| crystal | space group | theory | remark | result |
|---|---|---|---|---|
| MnPd$_{5}$ | C2/m | PET-OMat-S (machine-learned potential) | not the ground state | isotropic shear modulus μ (Hill approximation) 48.23 GPa; Young's modulus (Voigt–Reuss–Hill average) 127.5 GPa; largest normal-mode wavenumber at the simulation cell's Brillouin-zone center 212.1 cm⁻¹; VRH Poisson's ratio 0.322; longitudinal sound velocity v$_{l}$ (polycrystalline) 4.140 km s⁻¹; transverse acoustic velocity v$_{T}$ in polycrystalline form 2.120 km s⁻¹ |
| CoSb$_{2}$F$_{12}$ (cobalt(II) hexafluoroantimonate) | P$\bar{1}$ | rVV10 | - | isotropic shear modulus μ (Hill approximation) 16.32 GPa; Young's modulus (Voigt–Reuss–Hill average) 40.23 GPa; maximum local spin moment 2.646 μ_B; VRH Poisson's ratio 0.233 |
| Mo$_{5}$Pt$_{4}$ | I4/mmm | PET-OMAD-S (machine-learned potential) | - | isotropic shear modulus μ (Hill approximation) 111.9 GPa; Young's modulus (Voigt–Reuss–Hill average) 296.7 GPa; C11 460.8 GPa; C12 147.5 GPa; C13 243.3 GPa; C33 373.6 GPa |
| Pd5PtPb14 | I4mm | PET-OMAD-S (machine-learned potential) | - | isotropic shear modulus μ (Hill approximation) 12.40 GPa; Young's modulus (Voigt–Reuss–Hill average) 34.98 GPa; largest normal-mode wavenumber at the simulation cell's Brillouin-zone center 126.2 cm⁻¹; VRH Poisson's ratio 0.411; longitudinal sound velocity v$_{l}$ (polycrystalline) 2.592 km s⁻¹; transverse acoustic velocity v$_{T}$ in polycrystalline form 1.007 km s⁻¹ |
| Si$_{8}$CGe$_{7}$ | Pm | PET-MAD-S 1.6 (machine-learned potential) | - | isotropic shear modulus μ (Hill approximation) 53.61 GPa; Young's modulus (Voigt–Reuss–Hill average) 133.1 GPa; VRH Poisson's ratio 0.241; theoretical Vickers hardness (H$_{v}$, empirical model) 8.095 GPa |
| Cd$_{2}$ZnSeTe$_{2}$ | Cm | MACE-MPA-0 (machine-learned potential) | - | isotropic shear modulus μ (Hill approximation) 15.73 GPa; Young's modulus (Voigt–Reuss–Hill average) 41.76 GPa; VRH Poisson's ratio 0.327; longitudinal sound velocity v$_{l}$ (polycrystalline) 3.366 km s⁻¹; transverse acoustic velocity v$_{T}$ in polycrystalline form 1.705 km s⁻¹; θ$_{D}$^el 179.3 K |
| Al$_{3}$InN$_{4}$ | Pm$\bar{3}$m | DFT (r2SCAN) | - | isotropic shear modulus μ (Hill approximation) 177.4 GPa; Young's modulus (Voigt–Reuss–Hill average) 429.1 GPa; mixing energy relative to InN and AlN in the Fm$\bar{3}$m structure 289.2 meV per atom; VRH Poisson's ratio 0.209; longitudinal sound velocity v$_{l}$ (polycrystalline) 9.410 km s⁻¹; transverse acoustic velocity v$_{T}$ in polycrystalline form 5.705 km s⁻¹ |
| CuPtF$_{6}$ | R$\bar{3}$ | SevenNet-l3i5 (machine-learned potential) | - | isotropic shear modulus μ (Hill approximation) 15.44 GPa; Young's modulus (Voigt–Reuss–Hill average) 39.64 GPa; C11 43.61 GPa; C12 13.66 GPa; C13 27.30 GPa; C33 67.83 GPa |
| Cs$_{2}$MnBr$_{6}$ | Fm$\bar{3}$m | MACE-MPA-0 (machine-learned potential) | - | isotropic shear modulus μ (Hill approximation) 4.68 GPa; Young's modulus (Voigt–Reuss–Hill average) 11.47 GPa; C11 12.49 GPa; C12 4.14 GPa; C44 5.06 GPa; VRH Poisson's ratio 0.224 |
| SrCa$_{3}$Ag$_{8}$ | C2 | PET-OMAD-S (machine-learned potential) | - | isotropic shear modulus μ (Hill approximation) 19.31 GPa; Young's modulus (Voigt–Reuss–Hill average) 51.69 GPa; largest normal-mode wavenumber at the simulation cell's Brillouin-zone center 198.1 cm⁻¹; mixing energy relative to CaAg$_{2}$ and SrAg$_{2}$ in the Imma structure 3.883 meV per atom; VRH Poisson's ratio 0.338; longitudinal sound velocity v$_{l}$ (polycrystalline) 3.488 km s⁻¹ |
| RbKAg$_{2}$Cl$_{6}$ | P$\bar{1}$ | DFT-PBEsol | - | isotropic shear modulus μ (Hill approximation) 5.73 GPa; Young's modulus (Voigt–Reuss–Hill average) 15.09 GPa; mixing energy relative to KAgCl$_{3}$ and RbAgCl$_{3}$ in the C2/c structure -0.205 meV per atom; VRH Poisson's ratio 0.317; longitudinal sound velocity v$_{l}$ (polycrystalline) 2.589 km s⁻¹; transverse acoustic velocity v$_{T}$ in polycrystalline form 1.340 km s⁻¹ |
| GaAl$_{2}$P$_{2}$As | I$\bar{4}$m2 | DFT-PBEsol | - | isotropic shear modulus μ (Hill approximation) 45.41 GPa; Young's modulus (Voigt–Reuss–Hill average) 114.8 GPa; C11 150.9 GPa; C12 32.08 GPa |
| RuNbO$_{4}$ | P$\bar{4}$2$_{1}$m | MACE-MPA-0 (machine-learned potential) | - | isotropic shear modulus μ (Hill approximation) 74.41 GPa; Young's modulus (Voigt–Reuss–Hill average) 201.7 GPa; C11 293.4 GPa; C12 234.8 GPa; C13 174.9 GPa; C33 336.7 GPa |
| Mo$_{3}$W$_{5}$Cr | Imm2 | PET-OMat-S (machine-learned potential) | - | isotropic shear modulus μ (Hill approximation) 127.0 GPa; Young's modulus (Voigt–Reuss–Hill average) 329.6 GPa; largest normal-mode wavenumber at the simulation cell's Brillouin-zone center 268.9 cm⁻¹; mixing energy relative to Mo$_{8}$Cr and W$_{8}$Cr in the I4/mmm structure -9.280 meV per atom; VRH Poisson's ratio 0.298; longitudinal sound velocity v$_{l}$ (polycrystalline) 5.437 km s⁻¹ |
| KBaMo$_{6}$Te$_{6}$ | P$\bar{6}$ | DFT-PBEsol | - | isotropic shear modulus μ (Hill approximation) 27.35 GPa; Young's modulus (Voigt–Reuss–Hill average) 67.97 GPa; largest normal-mode wavenumber at the simulation cell's Brillouin-zone center 268.0 cm⁻¹; mixing energy relative to BaMo$_{3}$Te$_{3}$ and KMo$_{3}$Te$_{3}$ in the P63/m structure -4.822 meV per atom; VRH Poisson's ratio 0.242; longitudinal sound velocity v$_{l}$ (polycrystalline) 3.367 km s⁻¹ |
| ScCuGa$_{2}$ | Cmcm | PET-OMAD-S (machine-learned potential) | - | isotropic shear modulus μ (Hill approximation) 57.79 GPa; Young's modulus (Voigt–Reuss–Hill average) 144.4 GPa; VRH Poisson's ratio 0.249; longitudinal sound velocity v$_{l}$ (polycrystalline) 5.118 km s⁻¹; transverse acoustic velocity v$_{T}$ in polycrystalline form 2.957 km s⁻¹; θ$_{D}$^el 391.4 K |
| Hf$_{2}$Ti$_{3}$CN$_{4}$ | I4mm | PET-MAD-S 1.6 (machine-learned potential) | - | isotropic shear modulus μ (Hill approximation) 152.5 GPa; Young's modulus (Voigt–Reuss–Hill average) 376.2 GPa; C11 441.4 GPa; C12 193.6 GPa; C13 96.56 GPa; C33 464.4 GPa |
| KAgReBr$_{3}$Cl$_{3}$ | P1 | MACE-MPA-0 (machine-learned potential) | doubtful: it relaxed to a cell whose proportions differ from the given one's by over 8% | isotropic shear modulus μ (Hill approximation) 3.88 GPa; Young's modulus (Voigt–Reuss–Hill average) 10.30 GPa; largest normal-mode wavenumber at the simulation cell's Brillouin-zone center 302.5 cm⁻¹; mixing energy relative to KAgReCl$_{6}$ and KAgReBr$_{6}$ in the P312 structure -0.582 meV per atom; VRH Poisson's ratio 0.329; longitudinal sound velocity v$_{l}$ (polycrystalline) 2.014 km s⁻¹ |
| MgCdZnSe$_{3}$ | Imm2 | PET-OMat-S (machine-learned potential) | - | isotropic shear modulus μ (Hill approximation) 18.93 GPa; Young's modulus (Voigt–Reuss–Hill average) 50.16 GPa; VRH Poisson's ratio 0.325; longitudinal sound velocity v$_{l}$ (polycrystalline) 4.005 km s⁻¹; transverse acoustic velocity v$_{T}$ in polycrystalline form 2.041 km s⁻¹; θ$_{D}$^el 227.7 K |
| ZrHf2S | Cmcm | PET-OMat-S (machine-learned potential) | - | isotropic shear modulus μ (Hill approximation) 41.36 GPa; Young's modulus (Voigt–Reuss–Hill average) 111.2 GPa; VRH Poisson's ratio 0.344; longitudinal sound velocity v$_{l}$ (polycrystalline) 4.087 km s⁻¹; transverse acoustic velocity v$_{T}$ in polycrystalline form 1.994 km s⁻¹; θ$_{D}$^el 249.2 K |
| Pd$_{5}$Ag$_{2}$ | C2/c | PET-OMat-S (machine-learned potential) | - | isotropic shear modulus μ (Hill approximation) 40.53 GPa; Young's modulus (Voigt–Reuss–Hill average) 110.8 GPa; VRH Poisson's ratio 0.367; longitudinal sound velocity v$_{l}$ (polycrystalline) 4.166 km s⁻¹; transverse acoustic velocity v$_{T}$ in polycrystalline form 1.912 km s⁻¹; θ$_{D}$^el 254.6 K |
| SnGe$_{2}$C$_{3}$Si$_{2}$ | P1 | SevenNet-0 (machine-learned potential) | - | isotropic shear modulus μ (Hill approximation) 58.02 GPa; Young's modulus (Voigt–Reuss–Hill average) 153.1 GPa; largest normal-mode wavenumber at the simulation cell's Brillouin-zone center 735.9 cm⁻¹; mixing energy relative to SnGe$_{5}$Si$_{2}$ and SnC$_{5}$Si$_{2}$ in the I$\bar{4}$ structure 50.91 meV per atom; VRH Poisson's ratio 0.319; theoretical Vickers hardness (H$_{v}$, empirical model) 8.761 GPa |
| Al$_{2}$PN | Cm | PET-MAD-S 1.6 (machine-learned potential) | - | isotropic shear modulus μ (Hill approximation) 73.78 GPa; Young's modulus (Voigt–Reuss–Hill average) 187.2 GPa; VRH Poisson's ratio 0.269; theoretical Vickers hardness (H$_{v}$, empirical model) 11.14 GPa; longitudinal sound velocity v$_{l}$ (polycrystalline) 9.136 km s⁻¹; transverse acoustic velocity v$_{T}$ in polycrystalline form 5.138 km s⁻¹ |
| RbSe3 | P-1 | PET-OMat-S (machine-learned potential) | - | isotropic shear modulus μ (Hill approximation) 3.94 GPa; Young's modulus (Voigt–Reuss–Hill average) 10.20 GPa; largest normal-mode wavenumber at the simulation cell's Brillouin-zone center 250.3 cm⁻¹; VRH Poisson's ratio 0.293; longitudinal sound velocity v$_{l}$ (polycrystalline) 1.894 km s⁻¹; transverse acoustic velocity v$_{T}$ in polycrystalline form 1.024 km s⁻¹ |
| La$_{2}$IrPd | P4/mmm | PET-OMAD-S (machine-learned potential) | - | isotropic shear modulus μ (Hill approximation) 9.54 GPa; Young's modulus (Voigt–Reuss–Hill average) 27.61 GPa; C11 110.5 GPa; C12 77.07 GPa; C13 72.56 GPa; C33 108.4 GPa |
| Ti$_{12}$Mo$_{2}$FeNi | Cmmm | PET-OMat-S (machine-learned potential) | - | isotropic shear modulus μ (Hill approximation) 42.43 GPa; Young's modulus (Voigt–Reuss–Hill average) 114.0 GPa; largest normal-mode wavenumber at the simulation cell's Brillouin-zone center 272.3 cm⁻¹; mixing energy relative to Ti$_{6}$MoFe and Ti$_{6}$MoNi in the I4/mmm structure -3.963 meV per atom; VRH Poisson's ratio 0.344; longitudinal sound velocity v$_{l}$ (polycrystalline) 5.568 km s⁻¹ |
| SrZrPdTe$_{3}$ | P2$_{1}$/m | DFT-PBEsol | - | isotropic shear modulus μ (Hill approximation) 25.10 GPa; Young's modulus (Voigt–Reuss–Hill average) 64.69 GPa; VRH Poisson's ratio 0.288; longitudinal sound velocity v$_{l}$ (polycrystalline) 3.500 km s⁻¹; transverse acoustic velocity v$_{T}$ in polycrystalline form 1.909 km s⁻¹; θ$_{D}$^el 211.7 K |
| CaMg$_{3}$F$_{8}$ | Immm | PBE0 | - | isotropic shear modulus μ (Hill approximation) 39.90 GPa; Young's modulus (Voigt–Reuss–Hill average) 104.1 GPa; mixing energy relative to MgF$_{2}$ and CaF$_{2}$ in the P42/mnm structure 32.09 meV per atom; VRH Poisson's ratio 0.304; longitudinal sound velocity v$_{l}$ (polycrystalline) 6.870 km s⁻¹; transverse acoustic velocity v$_{T}$ in polycrystalline form 3.644 km s⁻¹ |
| Pt10NiPd | Cm | MACE-MPA-0 (machine-learned potential) | - | isotropic shear modulus μ (Hill approximation) 39.19 GPa; Young's modulus (Voigt–Reuss–Hill average) 110.9 GPa; largest normal-mode wavenumber at the simulation cell's Brillouin-zone center 181.8 cm⁻¹; VRH Poisson's ratio 0.415; longitudinal sound velocity v$_{l}$ (polycrystalline) 3.780 km s⁻¹; transverse acoustic velocity v$_{T}$ in polycrystalline form 1.438 km s⁻¹ |
| MgAg$_{2}$Zn | P4/mmm | PET-OMat-S (machine-learned potential) | - | isotropic shear modulus μ (Hill approximation) 20.30 GPa; Young's modulus (Voigt–Reuss–Hill average) 55.58 GPa; C11 104.6 GPa; C12 41.80 GPa; C13 68.39 GPa; C33 71.29 GPa |
| Ca$_{2}$CdAsSb | Cmc2$_{1}$ | PET-MAD-S 1.6 (machine-learned potential) | - | isotropic shear modulus μ (Hill approximation) 26.21 GPa; Young's modulus (Voigt–Reuss–Hill average) 64.83 GPa; VRH Poisson's ratio 0.237; longitudinal sound velocity v$_{l}$ (polycrystalline) 4.040 km s⁻¹; transverse acoustic velocity v$_{T}$ in polycrystalline form 2.373 km s⁻¹; θ$_{D}$^el 258.6 K |
| CaMg$_{3}$O$_{8}$ | R$\bar{3}$ | SevenNet-l3i5 (machine-learned potential) | - | isotropic shear modulus μ (Hill approximation) 55.56 GPa; Young's modulus (Voigt–Reuss–Hill average) 141.4 GPa; largest normal-mode wavenumber at the simulation cell's Brillouin-zone center 946.4 cm⁻¹; mixing energy relative to MgO$_{2}$ and CaO$_{2}$ in the Pa$\bar{3}$ structure -5.519 meV per atom; VRH Poisson's ratio 0.273; longitudinal sound velocity v$_{l}$ (polycrystalline) 7.509 km s⁻¹ |